Calculated properties

Q: What does HSE06 give for the Mg–B complex (Mg_Al–B_Al) in wurtzite AlN (charge +1, spin 1, about Cs symmetry, nucleus: N with 3 Al at 1.91 Å and 1 Mg at 2.35 Å, 5.21 Å from the atom with the most spin)?
A: The net p spin on the atom (in its PAW sphere) is 0.440 electrons.

Task: estimate the HSE06 result for the Zr–Zr complex (Zr_Si–Zr_Si) in alpha-quartz SiO₂ (P3₂21) (charge +1, spin 1/2, about C1 symmetry, nucleus: O with 2 Zr at 2.10 to 2.17 Å, with the most spin).
Answer: net p spin on the atom (in its PAW sphere) 0.698 electrons

Q: What does HSE06 give for the Sc–N complex (Sc_Hf–N_O) in m-HfO₂ (charge +1, spin 1/2, on the O site with 3 Hf at a mean 2.08 Å, about C1 symmetry, nucleus: O with 3 Hf at 2.05 to 2.11 Å, 2.72 Å from the atom with the most spin)?
A: The net p spin on the atom (in its PAW sphere) is 0.023 electrons.

Q: What does HSE06 give for P on Si's site next to a vacancy of O in HfSiO4 (I41/amd) (charge 0, spin 1/2, about Cs symmetry, nucleus: O with 1 Si at 1.63 Å and 2 Hf at 2.13 to 2.26 Å, 5.68 Å from the atom with the most spin) (remark: this charge is never the stable one)?
A: The net p spin on the atom (in its PAW sphere) is 0.003 electrons.

Q: What does HSE06 give for the N–B complex (N_C–B_C) in diamond (C) (charge -1, spin 1/2, about Cs symmetry, nucleus: N with 2 C at 1.45 Å and 1 B at 1.52 Å, part of the defect, 2.0 Å from the atom with the most spin)?
A: The net p spin on the atom (in its PAW sphere) is 0.149 electrons.

Q: What does HSE06 give for the Na–Ga complex (Na_Mg–Ga_Mg) in cubic MgO (Fm3̄m) (charge -1, spin 1/2, about C2v symmetry, nucleus: O with 4 Mg at 2.02 to 2.12 Å, 1 Ga at 2.09 Å and 1 Na at 2.23 Å, 2.09 Å from the atom with the most spin, mean of 2 alike) (remark: this charge is never the stable one)?
A: The net p spin on the atom (in its PAW sphere) is 0.050 electrons.

Q: What does HSE06 give for the Zr–La complex (Zr_Al–La_Al) in alpha-Al₂O₃ (charge +2, spin 1/2, about C1 symmetry, nucleus: O with 4 Al at 1.88 to 2.24 Å and 1 O at 2.09 Å, with the most spin)?
A: The net p spin on the atom (in its PAW sphere) is 0.449 electrons.

Q: What does HSE06 give for the Sn–N complex (Sn_Ga–N_O) in beta-Ga₂O₃ (C2/m) (charge +1, spin 1/2, on the Ga site with 6 O at a mean 2.00 Å and the O site with 3 Ga at a mean 1.87 Å, about Cs symmetry, nucleus: O with 3 Ga at 1.84 to 1.97 Å, 2.91 Å from the atom with the most spin)?
A: The net p spin on the atom (in its PAW sphere) is 0.025 electrons.